Calculated properties

At the r2SCAN+rVV10 level, cubic Br6 Cs2 Mg1 Pb1 (Fm-3m, #225) shows a calculated least direct gap of 3.85 eV. According to hybrid DFT (HSE06), CsCd3AlTe5 (Cm) has a calculated least direct gap of 1.46 eV.